Calculated properties

r2SCAN predicts that the (310) surface of Ti4MoN4 (space group I4/m) has a surface energy of 1.78 J/m2.